Computed values

Within DFT-r2SCAN, Sr3Pt2Sn3 (Cmcm) is found to have an elastic constant C44 of 22.8 GPa, an elastic constant C55 of 33.1 GPa and an elastic constant C66 of 24.1 GPa.
Within r2SCAN+rVV10, Ag3Te2S (Cmcm) is found to have a width of the energy range where the principal components of Re ε differ in sign of 0.55 eV and an average interband dielectric loss factor ε″ over the 800–2500 nm band of 8.7.
SrNiSi (P213) was studied in DFT-r2SCAN, where its avg. Bader charge (Sr) equals 1.33 e, its avg. Bader charge (Ni) equals -0.95 e and its avg. Bader charge (Si) equals -0.39 e.
Within r2SCAN + SOC, RbCaBiBr6 (P312) is found to have a valence-band spin splitting of 34 meV and a conduction band spin-splitting energy of 260 meV.
Within DFT-r2SCAN, RbBa2AcF8 (I-4m2) is found to have a Rb 4p orbital occupancy per atom of 6.0, a VBM-referenced center of mass of the occupied Rb 4p partial DOS of -6.21 eV, a Ba 5p orbital occupancy per atom of 5.9, a VBM-referenced center of mass of the occupied Ba 5p partial DOS of -8.11 eV, an Ac 6d orbital occupancy per atom of 0.8 and a VBM-referenced center of mass of the occupied Ac 6d partial DOS of -1.30 eV.
Within r2SCAN+U, Na4UMo4O16 (I41/a) is found to have an O 2p orbital occupancy per atom of 4.8 and a VBM-referenced center of mass of the occupied O 2p partial DOS of -3.67 eV.
Mg2NiIn8 (P4/mmm) was studied in DFT-r2SCAN, where its interband ε_2 at 0.5 eV equals 171, its interband ε_2 at 0.75 eV equals 101, its interband ε_2 at 1 eV equals 56, its interband ε_2 at 1.25 eV equals 45, its interband ε_2 at 1.5 eV equals 40 and its interband ε_2 at 2 eV equals 22.
Within r2SCAN+rVV10, AgGa2Se4 (P-42m) is found to have a C_abs/V of a small sphere in water (400–700 nm) of 5.0 μm²/μm³ and a C_abs/V of a small sphere in water (700–1350 nm) of 15 μm²/μm³.
Within DFT-r2SCAN, C14 TiCr2 is found to have a main component V_zz of the EFG tensor at Ti of 0.69 ×10²¹ V/m², an asymmetry parameter of the electric field gradient at Ti of 0.00, an unsigned quadrupole coupling constant (QCC) of Ti of 4.10 MHz and a highest Ti NQR frequency of 0.880 MHz.
LiGdW2O8 (P-1) was studied in DFT-r2SCAN, where its distance to the convex hull equals 0.0 meV per atom, its cohesive energy equals 6.41 eV/atom, its calculated density equals 7.27 g/cc and its E_form (SOC) equals -2.712 eV/atom.
ordered Sr0.5Ca0.5Cu (R3m) was studied in r2SCAN+rVV10, where its density of states at the Fermi level equals 0.52 per eV per atom.
MnRh5S (P4/mmm) was studied in DFT-r2SCAN, where its μ_0M equals 0.43 T and its DOS spin polarization at E_F equals 34 %.
Sc3Cu (Immm) was studied in DFT-r2SCAN, where its 450 nm reflectance equals 44 %, its 550 nm reflectance equals 49 %, its 633 nm reflectance equals 47 % and its 650 nm reflectance equals 48 %.
Within DFT-r2SCAN, GdMgIn (P-62m) is found to have a volume per atom of 26 Å3/atom.
Within r2SCAN+rVV10, La3Te5 (P63/mcm) is found to have an interband ε_2 at 3 eV of 14 and an interband ε_2 at 5 eV of 10.
ordered Ba0.5Ca2.5As2 (C2/m) was studied in r2SCAN+rVV10, where its elastic constant C11 equals 30.7 GPa, its elastic constant C12 equals 38.7 GPa, its elastic constant C13 equals 12.4 GPa, its elastic constant C22 equals 82.6 GPa, its elastic constant C23 equals 26.4 GPa and its elastic constant C33 equals 103 GPa.
Y4Rh2IrCu (P4/mmm) was studied in DFT-r2SCAN, where its shear modulus μ equals 34.2 GPa, its modulus of elasticity in tension equals 92.8 GPa, its negative ratio of transverse to axial strain equals 0.36, its calculated density equals 8.42 g/cc, its inverse volume compressibility equals 109 GPa and its universal elastic anisotropy (A_U) equals 0.19.
NaGaNb(PO4)3 (R3c) was studied in DFT-r2SCAN, where its unsigned quadrupole coupling constant (QCC) of Ga equals 0.783 MHz, its highest Ga NQR frequency equals 0.391 MHz, its main component V_zz of the EFG tensor at Nb equals -0.34 ×10²¹ V/m², its asymmetry parameter of the electric field gradient at Nb equals 0.00, its unsigned quadrupole coupling constant (QCC) of Nb equals 2.65 MHz and its highest Nb NQR frequency equals 0.442 MHz.
Within DFT-r2SCAN, TiVMnN (I4mm) is found to have a m(Ti) of -0.06 μB, a m(V) of -1.26 μB and a m(Mn) of 2.32 μB.
Within DFT-r2SCAN, Mg3RhAg2 (P4/mmm) is found to have a C_abs/V of a small sphere in water (400–700 nm) of 22 μm²/μm³ and a C_abs/V of a small sphere in water (700–1350 nm) of 3.0 μm²/μm³.
C2H10CeCl3O3 (P-1) was studied in r2SCAN+rVV10, where its elastic constant C44 equals 7.9 GPa, its elastic constant C55 equals 3.4 GPa, its elastic constant C66 equals 14.2 GPa, its elastic constant C14 equals 0.8 GPa, its elastic constant C15 equals 3.0 GPa and its elastic constant C16 equals 5.9 GPa.
Sr2MgAsP (Cmc21) was studied in r2SCAN+rVV10, where its avg. Bader charge (Sr) equals 1.41 e, its avg. Bader charge (Mg) equals 1.56 e, its avg. Bader charge (As) equals -2.15 e and its avg. Bader charge (P) equals -2.23 e.
Ti3BiH (Pm-3m) was studied in DFT-r2SCAN, where its C_abs/V of a small sphere in water (400–700 nm) equals 19 μm²/μm³ and its C_abs/V of a small sphere in water (700–1350 nm) equals 5.0 μm²/μm³.
Ti3NiC (Cmcm) was studied in DFT-r2SCAN, where its elastic constant C11 equals 324 GPa, its elastic constant C12 equals 134 GPa, its elastic constant C13 equals 96.3 GPa, its elastic constant C22 equals 247 GPa, its elastic constant C23 equals 109 GPa and its elastic constant C33 equals 330 GPa.
Within DFT-r2SCAN, RbNaPtH6 (P312) is found to have a distance to the convex hull of 69 meV per atom, a cohesive energy of 2.78 eV/atom, a calculated density of 3.67 g/cc and an E_form (SOC) of -0.389 eV/atom.
CuMg30TiO32 (P4/mmm) was studied in r2SCAN+U, where its m(Ti) equals 0.68 μB.
RbAuBr2Cl (C2/m) was studied in r2SCAN+rVV10, where its volume per atom equals 31 Å3/atom.
Gd3Fe4AmO12 (Pm) was studied in r2SCAN+U, where its m_e* (DOS) equals 6.7 m_0, its 300 K effective density of conduction-band states N_C equals 4.3e+20 per cm³, its CB1–CB2 separation within the CBM spin channel equals 0.73 eV, its separation between E_c↑ and E_c↓ equals 0.80 eV, its hole density-of-states effective mass equals 16 m_0 and its hole effective density of states (Nv) at 300 K equals 1.6e+21 per cm³.
ScNiZn4 (Pmma) was studied in DFT-r2SCAN, where its product of resistivity and electron mean free path along the least favourable axis equals 24.0 ×10⁻¹⁶ Ω m².
Within r2SCAN+rVV10, K2Nb3Br9 (C2/m) (remark: elastically unstable) is found to have an elastic constant C44 of -0.5 GPa, an elastic constant C55 of 8.2 GPa, an elastic constant C66 of 7.5 GPa, an elastic constant C15 of 2.3 GPa, an elastic constant C25 of -1.9 GPa and an elastic constant C35 of 1.3 GPa.
MgAg6Al5 (Cmmm) was studied in DFT-r2SCAN, where its volume per atom equals 17 Å3/atom.
Y2MnCrO6 (P21/c) was studied in r2SCAN+U shifted to the HSE06 gap, where its refractive index at 589 nm nearly normal to the bc plane equals 2.19, its index of refraction for b-polarized light (589 nm) equals 2.24 and its refractive index at 4° from [001] at a wavelength of 589 nm equals 2.26.